DFT results

[r²SCAN] zinc monoselenide [R3m]: hole mass (in the ab plane) = 0.87 m_e, hole mass (along c) = 1.2 m_e [expt.: ZnSe (F-43m): hole mass 0.6 m_e (density-of-states); ZnSe (zincblende, F-43m): hole mass 0.6 m_e]
[r²SCAN] Ba4Ir3LaO12 [C2/m]: elastic constant (C46) = 8.2 GPa
[r²SCAN] Ca2LaVN4 [Pmn21]: energy of formation = -1.39 eV per atom
[r²SCAN] BaTl3 [Cmcm]: states at Fermi level with spin-orbit coupling = 0.48 per eV per atom